Crystal	System	Theory	Result
gas-phase YCl3 + AlI3 ligand-exchange product complex before dissociation into YCl2I and AlClI2	spin singlet	ωB97X-D3(BJ)	Y–Cl distance (bond broken in the reaction) 2.83 Å; Mayer bond order of the Y–Cl bond broken in the reaction 0.35; Al–I distance (bond broken in the reaction) 5.22 Å; Mayer bond order of the Al–I bond broken in the reaction 0.00; d(Y–I) for the bond formed by the reaction 2.76 Å; Y–I Mayer BO (bond made in the reaction) 1.12
formation of YCl2 and SiCl4 from YCl3 and SiCl3 via gas-phase abstraction	-	ωB97X-D3(BJ)	bond length r(Y–Cl) (reactant 1, reacting bond) 2.43 Å; MBO of the reacting Y–Cl bond in reactant 1 1.02; atomic charge of Y in the first reactant from Hirshfeld population analysis 0.87 e